r²SCAN + SOC + Boltzmann transport with a constant mean free path gives ZrAl3-type Pd₃Tl (at the r2SCAN equilibrium geometry) (remark: the same calculation in r2SCAN missed its lab check) an apparent charge-carrier density from the modulus of the mean Hall constant at 295 K of 0.413 ×10²² cm⁻³ and a Hall mobility at 295 K divided by the mean free path in nm of 3.96 cm²/Vs.